formula & case & method & remark & log10 k$_{fwd}$ (s⁻¹) at 200 °C & log10 k$_{fwd}$ (s⁻¹) at 300 °C & log10 k$_{fwd}$ (s⁻¹) at 400 °C \\
\hline
the reaction AlH3(N(CH3)3)* → AlH2(N(CH3)3)* + H* on Mo(110) precovered with 5.3 Br per nm² & 1.12 nm² cell & harmonic transition-state theory on optB88-vdW//rev-vdW-DF2 & the same calculation in rev-vdW-DF2 missed its lab check on clean surfaces' barriers; the layer rearranges into a higher form than its reference, and a lower one may exist; it may split as it lands; may be too fast, as any rise to the separated fragments isn't counted & 10.9 & 11.3 & 11.6 \\